First-principles data

Q: What does HSE06 give for a neutral La monovacancy in ZnPd₆La₂ (space group P-3m1) (27-atom supercell, elemental reference states) (remark: doubtful: it includes the strain energy of another functional's geometry)?
A: The formation enthalpy is 5.37 eV.

Task: estimate the OFR2 result for a neutral Si-on-Ta antisite in ZrTiTa2Si8 (space group Amm2) (36-atom cell, from the pure elements) (remark: doubtful: it includes the strain energy of another functional's geometry).
Answer: formation enthalpy 2.88 eV